Simulation summary

Crystal	Case	Functional	Remark	Result
α-cristobalite SiO2(101) with 4.9 single silanols per nm²	reaction Mo(CO)6 → Mo(CO)5* + CO, 1.63 nm² cell, gas at 10 Pa	transition-state theory on HSE06-D3(BJ)//r2SCAN+rVV10	not checked against measurements	Ea,des of the gaseous product at 250 °C (Arrhenius) 0.11 eV; common logarithm of k_des in s⁻¹ for the volatile product at 250 °C 12.7
bare Ir(111) surface	reaction C4H9S* → C4H9* + S* at a full inhibitor layer of butanethiol (bound by BuSH → C4H9S* + ½ H2; 5.7 per nm²), A = 1.59 nm² per cell	transition-state theory on optB88-vdW//r2SCAN+rVV10	r2SCAN+rVV10 missed its lab check on layers' densities and losses; with estimated vibrations	Arrhenius Ea,fwd at 250 °C 0.67 eV; log10 of the forward rate constant in s⁻¹ at 250 °C 6.7; log10 of the forward rate per site in s⁻¹ at 250 °C, ignoring the reverse reaction 6.7